Calculated properties

## Si: the Si(001) surface with 2 As and 4 H added, structure c9eaf5
r2SCAN results
energy from the start: -2.77 eV